MS1 gives the point defect V$_\text{Sn}^{0}$ in SnSi$_{3}$Ge$_{4}$ (Fmm2, no. 42) (32-atom cell, from the pure elements) (remark: doubtful: it includes the strain energy of another functional's geometry) a defect formation enthalpy ΔH$_{f}$ of 3.0 eV.
DFT (PBEsol) predicts that the point defect Co$_\text{Ni}$ in Rh$_{7}$Ni$_{2}$ (P$\bar{3}$1m, no. 162) (1 in 6) has a density of electronic states g(E) within roughly 0.4 eV on either side of the Fermi level of 1.533 states/eV per atom, a degree of spin polarisation around E$_{F}$ of -0.46 %, a total spin magnetic moment of the cell of 5.929 Bohr magnetons and a maximum local spin moment of 1.731 Bohr magnetons.
HSE06 hybrid DFT predicts that the Zr$_{6}$AlO (11$\bar{2}$0) surface (R$\bar{3}$, no. 148) (12.5 Å film) has a calculated energy gap of 0.0 eV.
r2SCAN meta-GGA predicts that CaNi$_{2}$Ga (P6$_{3}$/mmc, no. 194) has a density of electronic states g(E) within roughly 0.2 eV on either side of the Fermi level of 0.601 states/eV per atom.
HSE06 hybrid DFT gives Pd substituting for Ru in V2Ru (I4/mmm) (1 in 9) a density of electronic states g(E) within roughly 0.4 eV on either side of the Fermi level of 0.659 states/eV per atom.
vdW-DF-cx gives Al substituting for Ta in rock-salt TaC (Fm-3m) (1 in 16) a density of electronic states g(E) within roughly 0.4 eV on either side of the Fermi level of 0.325 states/eV per atom.
r2SCAN meta-GGA predicts that the TiNi$_{2}$Si$_{3}$ (101) surface (I4/mmm, no. 139) (11.0 Å film) has a surface energy per unit area of 2.0 J/m^2.
DFT (PBEsol) predicts that BaCoGa$_{6}$ (P4/mmm, no. 123) has a density of electronic states g(E) within roughly 0.4 eV on either side of the Fermi level of 0.504 states/eV per atom.